Computed values

* ZrSi₂ [Cmcm, No. 63], Sᵢ migration, stable configuration: substitutional S on the Si sublattice plus the ejected Si atom: PBEsol on rescaled r2SCAN geometries (remark: not checked against measurements) migration barrier for 3D diffusion without ZPE correction 2.26 eV, ZPE-corrected 3D migration barrier (ZPE from r2SCAN) 2.27 eV
* Ti [P6₃/mmc, No. 194], Sᵢ migration: RPBE on rescaled r2SCAN geometries (remark: not checked against measurements) migration barrier for 3D diffusion without ZPE correction 1.49 eV, ZPE-corrected 3D migration barrier (ZPE from r2SCAN) 1.47 eV